crystal & case & theory & remark & ω_harm [cm-1] \\
\hline
amorphous SiO2 with 4.1 OH per nm² & band of the Si-O stretch of O bonded to Hf and Si (mixed with the Si-O stretch of OH bonded to Si; motion of the slab's own bonds; one mode per cell) at the reacting site before the step O-H* + O-Hf(C5H5)(NMe2)2* → (O)2Hf(C5H5)(NMe2)* + HNMe2 (earlier: HfCp(NMe2)3 binds at O-H and loses NMe2 as HNMe2), 1.5 nm² cell & rev-vdW-DF2 & such values missed their lab check in r2SCAN+rVV10; one small patch, and a learned potential made the glass & 949 \\
Si(001)(2×1)-H & band of the bend of SiH bonded to three Si (mixed with the rock of BH2 bonded to Ge and Si; the lower in wavenumber of 2 such; one mode per cell) at the reacting site after the step BH3(g) + H* → BH2* + H2(g) (at a surface Ge atom next to Si), 2.4 nm² cell & rev-vdW-DF2 & the product may have lower forms & 586 \\